DFT results

| crystal | space group | functional | result |
|---|---|---|---|
| As2Pd6Se | C2/m | DFT-r2SCAN | reflectivity for light of wavelength 450 nm 51 %; reflectivity for light of wavelength 550 nm 55 %; reflectivity for light of wavelength 633 nm 59 %; reflectivity for light of wavelength 650 nm 59 % |
| CsMgCrCl6 | P312 | r2SCAN+U+rVV10 | Cl-site Vzz 10.5 ×10²¹ V/m²; electric field gradient asymmetry η at the chlorine nucleus 0.70; magnitude of the Cl quadrupole coupling constant 20.7 MHz; Cl NQR frequency ν_NQR (highest line) 11.2 MHz |